First-principles data

crystal & system & theory & remark & isotropic part of the ¹¹⁵In hyperfine tensor [MHz] & ¹¹⁵In HFCC (smallest-magnitude principal component) [MHz] & A_mid(¹¹⁵In) (hyperfine principal value of intermediate magnitude) [MHz] & principal ¹¹⁵In hyperfine coupling constant of greatest magnitude [MHz] \\
\hline
amorphous InGaZnO₄ with a low mass density of 4.75 g cm⁻³ & In atom (neighbours O at 2.07, 2.10, 2.11, 2.23, 2.41 and 2.54 Å; nearest metal In at 3.13 Å; 5.54 Å from the defect) at an O vacancy holding one H (charge 0; as H on metal; the missing O was bonded to 3 In; nearest metals In at 2.3 Å, In at 2.3 Å, In at 3.0 Å, Zn at 3.2 Å and Ga at 3.2 Å) & LAK on r2SCAN geometries & not checked against measurements; a learned potential made the glass; the isotropic part lacks core polarization; this form is never the stable one in HSE06 & 56.3 & 54.8 & 56.5 & 57.5 \\